Computed values

- BaPbSr2Hf4O12 (P4/mmm): SCAN (remark: doubtful: it includes the strain energy of another functional's geometry) excess enthalpy over a mechanical mixture of P4/mmm BaSrHf2O6 and P4/mmm PbSrHf2O6 -0.297 meV atom⁻¹